Simulation summary

With MACE-MPA-0 (machine-learned potential), we obtain for Ba3CaO4 (Cmmm) an energy of formation of -2.63 eV/atom.
With SevenNet-0 (machine-learned potential), we obtain for LuCu4In (F-43m) an energy of formation of -0.28 eV/atom.
Calculations on CrAu4 (I4/m) with DFT (PBEsol) (remark: not the ground state) yield an energy of formation of 0.06 eV/atom.
With MACE-MPA-0 (machine-learned potential), we obtain for ZrMoSi (P-62m) an energy of formation of -0.74 eV/atom.
With DFT (r2SCAN), we obtain for Sc4As3Sb (Cmmm) an energy of formation of -1.46 eV/atom.
Calculations on Hf2MoIn (P4/mmm) with SCAN yield an energy of formation of -0.32 eV/atom.
With r2SCAN+rVV10, we obtain for MgPbSSe (P-6m2) an energy of formation of -1.06 eV/atom.
With MACE-MPA-0+D3(BJ) (machine-learned potential), we obtain for CsKTlTaSe4 (I222) an energy of formation of -0.95 eV/atom.
Calculations on MgTiPtCu (F-43m) with DFT (PBEsol) yield an energy of formation of -0.52 eV/atom.
With DFT (r2SCAN), we obtain for VHfTaC3 (P-3m1) an energy of formation of -0.79 eV/atom.
As measured, SrTiO3 (Pm-3m) has a formation enthalpy of -1672.4 kJ/mol (298 K). Calculations on SrTiO3 (P21/m) with DFT (r2SCAN) yield an energy of formation of -3.38 eV/atom.
Calculations on WB2 (Pmmn) with BEEF-vdW yield an energy of formation of -0.35 eV/atom.
Calculations on Mg2SbH (P4/nmm) with DFT (LDA) yield an energy of formation of -0.27 eV/atom.
With DFT (PBEsol), we obtain for SrCaSe6 (P-4) an energy of formation of -0.96 eV/atom.
Calculations on CoAgInSe3 (Cm) with revTPSS (remark: not the ground state; doubtful: it includes the strain energy of another functional's geometry) yield an energy of formation of -0.17 eV/atom.
With hybrid DFT (HSE06), we obtain for BaPdTe2 (I-4m2) (remark: doubtful: it includes the strain energy of another functional's geometry) an energy of formation of -1.15 eV/atom.